r2SCAN gives PrRuAl4 [Pmma] a bulk modulus K of 97 GPa.

r2SCAN+rVV10 predicts that Y3AlS6 [Cmc21] has a bulk modulus K of 72 GPa.

r2SCAN+rVV10 predicts that β-vanadia has a bulk modulus K of 66 GPa. Measurements on V2O5 (Pmmn) find a bulk modulus of 50 GPa.

r2SCAN+U+rVV10 gives CaVSi2O6 [C2/c] a bulk modulus K of 123 GPa.

r2SCAN+rVV10 gives Cd2Zn2Te3Se [C2] a bulk modulus K of 50 GPa.

r2SCAN gives Li3Cu2Al3 [R3m] a bulk modulus K of 75 GPa.

r2SCAN+rVV10 gives K2SiAs2 [Ibam] a bulk modulus K of 26 GPa.

r2SCAN gives Y3ZnS2 [Cmcm] a bulk modulus K of 86 GPa.

r2SCAN+rVV10 predicts that AgMgInSe3 [C2221] has a bulk modulus K of 52 GPa.

r2SCAN gives Ti2Ag5 [I4/mmm] a bulk modulus K of 110 GPa.

r2SCAN+rVV10 predicts that BaMg2Se3 [Immm] has a bulk modulus K of 51 GPa.

r2SCAN gives KPaO3 [Pm-3m] a bulk modulus K of 144 GPa.

r2SCAN predicts that Mo12Co17 [R3m] has a bulk modulus K of 193 GPa.

r2SCAN gives K2Au7Cd12 [P-6] a bulk modulus K of 55 GPa.

r2SCAN predicts that α-ZnP2O6 [C2/c] has a bulk modulus K of 87 GPa.

r2SCAN gives Ba2Ag3In2 [Cmcm] a bulk modulus K of 40 GPa.

r2SCAN predicts that La4In4O11 [P1] has a bulk modulus K of 124 GPa.

r2SCAN gives half-Heusler ZrCoBi a bulk modulus K of 131 GPa.

r2SCAN+rVV10 predicts that RbBiZnTe3 [Cmcm] has a bulk modulus K of 23 GPa.

r2SCAN gives TiNb4In [C2/m] a bulk modulus K of 149 GPa.

r2SCAN gives Hf2Zr2C3 [C2/c] a bulk modulus K of 183 GPa.

r2SCAN predicts that Dy5Ru2Bi [I4/mcm] has a bulk modulus K of 59 GPa.

r2SCAN+rVV10 gives LiBa2AlGe2 [Ibam] a bulk modulus K of 35 GPa.

r2SCAN+rVV10 predicts that Ta3S4 [P63/m] has a bulk modulus K of 107 GPa.